Computed values

* alpha-Al2O3 in R-3c, interstitial N: r²SCAN with HSE06 band edges (remark: a lower state may be missing; the guest may have taken a host atom's site; the host's gap may be too narrow) (3−/1−) defect level above the top of the valence band 5.13 eV, (3−/1−) defect level below the bottom of the conduction band 2.98 eV
* rhombohedral BaTiO3 in R3m, interstitial Ar: r²SCAN with HSE06 band edges (remark: the carriers may be the host's own; a lower state may be missing; the guest may have taken a host atom's site; the host's gap is unsure; the carriers probably lie mostly on the host's atoms) (2+/3+) defect level above the top of the valence band 0.81 eV, (2+/3+) defect level below the bottom of the conduction band 3.15 eV, (0/2+) defect level above the top of the valence band 2.40 eV, (0/2+) defect level below the bottom of the conduction band 1.56 eV